According to rev-vdW-DF2 with HSE06 band edges, interstitial Ti in α-Ga2O3 (R-3c) (with the pure elements as reservoirs) (remark: a lower state may be missing; the guest may have taken a host atom's site; an unsure finite-size correction; not checked against measurements) has a formation energy (EF = Eg/2) of -3.22 eV and a lowest-formation-energy charge state at midgap of 4 e.